First-principles data

Formula & Symmetry & System & Theory & Remark & Result \\
\hline
Ba6Hf3ZrO14 & Amm2 & - & HSE06 & - & calculated VBM–CBM gap 4.98 eV \\
Al6BP7 & R3m & neutral Al vacancy (site 5 of 6), 56-atom cell & HSE06 & doubtful: the moment doesn't fit the electron count, so bands are partly filled on this k-mesh & calculated largest eigenvalue gap in the neighborhood of the Fermi level 0.696 eV; calculated highest occupied to lowest unoccupied eigenvalue gap 0.000 eV; total spin magnetic moment of the cell 1.5 μ_B; largest on-site spin moment 0.409 μ_B \\
Ta2W(001) & Cmcm & 9.2 Å thick film & mBEEF & doubtful: it includes the strain energy of another functional's geometry & γ_surf 2.73 J m⁻² \\
TiTa2Mo & Immm & zirconium on the tantalum site (Zr_Ta), 1 in every 18 substituted & SOGGA11 & doubtful: it includes the strain energy of another functional's geometry & substitutional energy 0.37 eV \\